DFT results

GGA-PBEsol predicts that Cr3Si-type triniobium aluminide has a N(E) within ~0.2 eV of EF of 1.530 states/eV per atom. HSE gives Ge3S2Te4 (P3m1) (at a pressure of 3 GPa) a calculated energy band gap of 0.00 eV. PET-OMAD-S+D3(BJ) (machine-learned potential) predicts that MgAl2GeO6 (P-3m1) ((0001) plane strained biaxially by -2.4%) has a ΔE vs. the undeformed cell of 16.50 meV per atom and an average of the two in-plane principal stresses (tension taken as positive) of -10.96 GPa. r²SCAN+rVV10 predicts that CrGaSe3 (P21/m) (↑↓↑↓ spin stacking of (010) planes) has a crystal density of 5.115 g/cm3 and a ⟨dNN⟩ of 2.423 Å. GGA-PBEsol predicts that BaMg2LaFe (P4/mmm) has a volume per atom of 27.3 Å³/atom. HSE gives bismuth disulfide (C2/m) (at a pressure of 4 GPa) a calculated Eg^dir of 1.901 eV. optB88-vdW predicts that Sn7Ge4Si (P3m1) (remark: doubtful: it includes the strain energy of another functional's geometry) has a formation energy per atom of 0.09 eV atom⁻¹. r²SCAN predicts that Cd4Sn2STe5 (P3m1) has a lowest optical phonon frequency at Γ (imaginary shown as negative) of -37.75 cm⁻¹.